DFT results

Cr2O2BrCl, 2D form by HSEsol -> calculated electronic band gap 3.10 eV
ScGaAl6N8 (space group F-43m) by DFT-HSE06 -> calculated electronic band gap 4.62 eV